LC-ωPBE-D3(BJ)/SMD//B3LYP-D4 run on aqueous InCl₂(H₂O)-AsH₂ + HBr reaction (In–As cleavage, InAs cluster model), 3 further explicit waters, etchant at 1 mol/L, its parts already together, a path on which the metal first binds the new group (remark: this method missed its lab check; the metal has fewer neighbors than in many solids, so may react far more easily than its film; the metal may hold too few waters; ωB97M-V's barriers on metals are below measured ones) finished: activation free energy at 25 °C (largest rise from the reactants or any earlier minimum) = 36.8 kJ mol⁻¹, log10 of the reaction rate per bond in 1/s from the Eyring equation at 25 °C with the preassociated etchant complex at 1 M = 6.3
scalar-relativistic r2SCAN run on C + Ar system (two neutral atoms in free space), lowest electronic state found finished: energy of the highest occupied orbital at an internuclear distance of 0.1 Å = -3.22 eV, energy of the highest occupied orbital at an internuclear distance of 0.125 Å = -3.20 eV, energy of the highest occupied orbital at an internuclear distance of 0.15 Å = -3.27 eV, energy of the highest occupied orbital at an internuclear distance of 0.2 Å = -2.39 eV, energy of the highest occupied orbital at an internuclear distance of 0.25 Å = -3.42 eV, energy of the highest occupied orbital at an internuclear distance of 0.3 Å = -3.95 eV
r2SCAN+rVV10 run on substrate-free Hf₀.₅Zr₀.₅O₂ film 8 cation layers thick, cut parallel to the (011) plane of the monoclinic P21/c crystal, Hf and Zr in alternate planes, with 4 H2O taken up on each face per 38 Å² cell (remark: not checked against measurements; some molecules are loosely bound and turn easily; sensitive to the arrangement of H) finished: mean M–(μ_3-O) bond distance on the face with the lower vacuum energy level = 2.09 angstrom, mean Bader charge on O atoms coordinated by 3 cations on the lower-vacuum-level face = -1.31 e, average cation–OH bond length for OH coordinated to 1 cation on the lower-vacuum-level face = 2.10 angstrom, atoms-in-molecules (AIM) charge averaged over OH species bonded to 1 cation on the face with the lower-lying vacuum level = -0.69 e, avg. bond length of OH bound to 2 cations (lower-E_vac face) = 2.12 angstrom, average partial charge (Bader) on OH attached to 2 cations on the face where the vacuum level is lower = -0.68 e
optB88-vdW//r2SCAN+rVV10 run on clean Ru(0001), reaction [C2H3O2]* + Hf(MeCp)2Me(OMe) → Me* + [C2H3O2]Hf(MeCp)2(OMe)* (Hf(MeCp)2Me(OMe) = methoxo(methyl)bis(methylcyclopentadienyl)hafnium) at a full inhibitor layer of acetic acid (bound by AcOH → C2H3O2* + ½ H2; 7.6 per nm²), 1.57 nm² cell (remark: not checked against measurements; from a constrained structure, not a true saddle) finished: apparent barrier (transition state vs. separated reactants) = 3.95 eV, activation energy from the adsorbed state = 4.75 eV
RPBE//r2SCAN+rVV10 run on Re(0001) with its terrace covered by 1.0 F per nm², etch step *ReF4 + *F → ReF5(g) (the Re is an adatom, and takes F from the terrace), 1.05 nm² cell (remark: not checked against measurements; a higher saddle may lie on the way; the open-shell product is less sure) finished: E_a,overall (largest rise from any state to a later one, incl. desorption) = 2.26 eV
ωB97X-D3(BJ) run on gaseous TiMeCl3, name: trichloro(methyl)titanium finished: d(Ti–C) = 2.015 angstrom, Ti(center)–Cl(ligand) distance = 2.175 angstrom, carbon–titanium–chlorine angle = 105 degrees, Cl-Ti-Cl bond angle = 114 degrees
PBEsol (partly with r2SCAN force constants) + T-matrix and Boltzmann transport run on cubic magnesia (MgO) (space group Fm-3m, No. 225), Bi at the Mg position, charge +1, no free-carrier scattering, 1e20 defects/cm³ (remark: the same calculation in r2SCAN missed its lab check on dopants that give free carriers; the defect's scattering is probably a little low) finished: average phonon-defect scattering rate at 2 THz due to force-constant changes only = 0.25 ns⁻¹, average phonon-defect scattering rate at 3 THz due to force-constant changes only = 1.7 ns⁻¹, average phonon-defect scattering rate at 4 THz due to force-constant changes only = 7.3 ns⁻¹, average phonon-defect scattering rate at 6 THz due to force-constant changes only = 92 ns⁻¹, average phonon-defect scattering rate at 8 THz due to force-constant changes only = 160 ns⁻¹, average phonon-defect scattering rate at 12 THz due to force-constant changes only = 230 ns⁻¹
HSE06-D3(BJ) on r2SCAN+rVV10 geometries run on parallel-stacked bilayer BN (Ab Bc registry), at +2% biaxial strain, sites lettered from the bottom, anions in capitals (remark: not checked against measurements) finished: change in electrostatic potential from the bottom vacuum to the top vacuum = 121.0 mV